r2SCAN+U predicts that BaMgCoF6 (space group C2/c, No. 15) has a magnetization M of 0.33 μB per atom. r2SCAN+U gives La3CeCu2O8 (space group P4mm, No. 99) a magnetization M of 0.02 μB per atom.